First-principles data

1. bromoform (CHBr3) (No. 173), at 4.5 GPa: TASK computed lowest direct bandgap 4.425 eV
2. C12Cl8AuN5O3 (No. 5): rVV10 computed lowest direct bandgap 0.883 eV
3. AgBC4N4 (silver tetracyanoborate) (No. 215): HSE12 computed lowest direct bandgap 6.680 eV, median of the energy distribution of optical transitions 10.36 eV
4. Na4Y2ScInS8 (C2/m): GLLB-SC computed lowest direct bandgap 2.709 eV
5. SrPbW2O8 (No. 82): r2SCAN+rVV10 computed lowest direct bandgap 4.314 eV
6. Ga2B6N5P3 (P3m1): TASK computed lowest direct bandgap 0.828 eV
7. MgHg2Zn3Te6 (No. 156): GGA-PBEsol computed lowest direct bandgap 0.305 eV
8. ZrTi2SnS8 (No. 3), at the lattice parameters of ZrTi2SnSe8: rev-vdW-DF2 (remark: doubtful: the gap is so narrow that the bands may be crossed or inverted) computed lowest direct bandgap 0.283 eV
9. Ca2Au2STeF2 (No. 99): r2SCAN+rVV10 computed lowest direct bandgap 0.548 eV
10. C18H4I4N4S4 (P-1), at 2 GPa: r2SCAN+D3(BJ) computed lowest direct bandgap 1.437 eV
11. Rb2SrF2I2 (No. 139): PBEsol+D3(BJ) computed lowest direct bandgap 3.852 eV
12. NaLiRaSnS4 (I-4), on the lattice of NaLiRaSnSe4: mBJ computed lowest direct bandgap 3.622 eV
13. AuAlSiSe4 (No. 82): HSE computed lowest direct bandgap 2.563 eV, mh* (harmonic average over directions) 0.935 m0, G_VRH 23.27 GPa, Hill Young's modulus EH 58.45 GPa, elastic constant C11 59.20 GPa, elastic constant C12 25.99 GPa
14. RbTl3I4 (Cmmm): DSH computed lowest direct bandgap 3.746 eV
15. HfSnPtSe6 (No. 156): HSE06+D3(BJ) computed lowest direct bandgap 1.673 eV
16. C20H10N4O2 (No. 2): r2SCAN+D3(BJ) computed lowest direct bandgap 1.349 eV